{"compound": "layered Ruddlesden-Popper perovskite Ba4Hf3O10", "system": "SG I4/mmm, stress = 0, ideal RP axes a ≤ b", "method": "r²SCAN+rVV10", "remark": "not checked against measurements", "average bond angle at anions shared by neighboring octahedra [degrees]": 179.3}
{"compound": "Sr-site-substituted SrTiO3 in the perovskite structure (4 Ca per 8 f.u.)", "system": "one special quasirandom structure, (001) film biaxially strained by -1%, Pm phase, pseudocubic a ≤ b", "method": "r²SCAN+rVV10", "remark": "not checked against measurements; the perovskite cell's tilts and polarity may come from its cation order; for one orientation of the dopants", "average bond angle at anions shared by neighboring octahedra [degrees]": 161.2}
{"compound": "Ba-site-substituted BaTiO3 in the perovskite structure (3 Ca per 8 f.u.)", "system": "single SQS, fully relaxed, space group Pmm2, pseudocubic a ≤ b ≤ c", "method": "r²SCAN+rVV10", "remark": "not checked against measurements; the perovskite cell's tilts and polarity may come from its cation order", "average bond angle at anions shared by neighboring octahedra [degrees]": 170.9}
{"compound": "layered Ruddlesden-Popper perovskite Ba2HfO4", "system": "SG I4/mmm, stress = 0, ideal RP axes a ≤ b", "method": "LDA", "remark": "not checked against measurements", "average bond angle at anions shared by neighboring octahedra [degrees]": 180.0}